Computed values

SrRbSb [P4/nmm] / PBEsol / ΔH<sub>f</sub> -0.8 eV per atom
AuInSb<sub>2</sub>(11-20) slab [P3m1], 4.3 Å slab / r2SCAN+D4 / workfunction 5.0 eV
In5NP2As2 [Cm], (010) surface, 4.1 Å film / PBEsol / E<sub>vac</sub> − E<sub>VBM</sub> 5.4 eV
ordered Mg<sub>0.5</sub>Cd<sub>0.25</sub>Zn<sub>0.25</sub>Te [R3m] / MACE-MPA-0 (machine-learned potential) / ΔH<sub>f</sub> -0.7 eV per atom
AlPtRh<sub>2</sub> [I-4m2] / LAK / average DOS within approximately ±0.4 eV of the Fermi level 0.963 states/eV per atom
Ca2PbBr6 [P-31m], (10-10) surface, 12.6 Å film / PET-OMat-S+D3(BJ) (machine-learned potential) / surface energy γ 0.4 J m⁻²
ordered In<sub>0.625</sub>Al<sub>0.375</sub>P<sub>0.375</sub>As<sub>0.625</sub> [Pm], Sb replacing As (Sb<sub>As</sub>) (site 5 of 5), 1 out of 10 / r2SCAN+SOC (remark: doubtful: it includes the strain energy of another functional's geometry) / energy of substitution 0.7 eV
CsCl-type PdCa, neutral O interstitial (O<sub>i</sub>), supercell size: 32 atoms / r2SCAN+rVV10 / average DOS within approximately ±0.4 eV of the Fermi level 0.318 states/eV per atom